CeBr3 (P63/m), (0001) surface, 12.9 Å film by PBEsol → surface energy 0.32 J/m2